When a Cl atom (in Cl2OP; bonded to P, and to Cu of the surface) of reacted POCl3 (split into Cl2OP (on Cu) and Cl (on Cu)) on adsorbate-free Cu (111) facet (adsorbed at an areal density of 1.14/nm²) is calculated with r2SCAN+rVV10 (remark: other products may be lower), the Cl-P bond distance is 2.18 Å, the Cl–Cu(surf) bond length is 2.54 Å and the vertical position with respect to the top non-H surface atom prior to adsorption is 2.5 Å.